Q: What does r2SCAN give for Ta3WMo (space group C2/m)?
A: The formation energy per atom is -0.14 eV per atom.

Q: What does r2SCAN give for α-LiAlH4 (space group P21/c)?
A: The 44 component of the elastic stiffness tensor in Voigt notation is 11.6 GPa, the 55 component of the elastic stiffness tensor in Voigt notation is 11.8 GPa, the 66 component of the elastic stiffness tensor in Voigt notation is 9.9 GPa, the 15 component of the elastic stiffness tensor in Voigt notation is -1.7 GPa, the 25 component of the elastic stiffness tensor in Voigt notation is 0.2 GPa and the 35 component of the elastic stiffness tensor in Voigt notation is -3.9 GPa.

Task: estimate the r2SCAN result for Rh9ScZr2 (space group P4/mmm).
Answer: σ_abs/V for a small spherical nanoparticle in water at λ = 400–700 nm 13 μm²/μm³ and σ_abs/V for a small spherical nanoparticle in water at λ = 700–1350 nm 2.8 μm²/μm³

Task: estimate the r2SCAN result for Ag3US4 (space group P2/c).
Answer: modulus of the U atomic spin moment with SO coupling 1.15 Bohr magnetons

Task: estimate the r2SCAN result for Hf3MoZn2 (space group Cmmm).
Answer: wavelength of the dip in R(λ) 630 nm and dip reflectivity R_dip 48 %

Q: What does r2SCAN give for O6SnTeZn (space group P-31c)?
A: The formation energy per atom is -1.43 eV per atom.

Task: estimate the r2SCAN result for Y3Co3Al (space group Cmcm).
Answer: electronic density of states at the Fermi level N(E_F) 0.54 per eV per atom

Task: estimate the r2SCAN result for LuNpO4 (space group P4/mmm).
Answer: effective mass of holes in the a–b plane 4.2 m0 and hole effective mass along c 10 m0

Task: estimate the r2SCAN result for Al3CuLa (space group I-4m2).
Answer: number of 3p electrons per aluminum atom in filled states 2.3 and occupied Al 3p band centre relative to E_F -2.83 eV

Q: What does r2SCAN give for NaO5PTe (space group P-1)?
A: The energy separation between the two highest valence bands is 0.23 eV.

Q: What does HSE06 give for Ba4EuO12Pt3 (space group C2/m)?
A: The theoretical single-spin-channel band gap is 3.88 eV.

Q: What does r2SCAN give for α-PbO2-type GeO2?
A: The number of 4s electrons per germanium atom in filled states is 0.6, the occupied Ge 4s band center relative to the valence band maximum is -8.14 eV, the number of 4p electrons per germanium atom in filled states is 1.0, the occupied Ge 4p band center relative to the valence band maximum is -4.91 eV, the number of 2p electrons per oxygen atom in filled states is 5.0 and the occupied O 2p band center relative to the valence band maximum is -2.99 eV.